DFT results

compound & system & method & remark & binding energy to the surface (negative if bound) [eV] \\
\hline
AlMe3 adsorbed on α-cristobalite SiO2(101) with 2.4 OSiMe3 and 2.4 OH per nm² & coverage 0.61 per nm², intact & rev-vdW-DF2//r2SCAN+rVV10 & not checked against measurements; distant slab atoms move, so it may depend on the cell's size; one of several forms of this termination; counts from the monomer, though the vapour can be largely dimers & -0.76 \\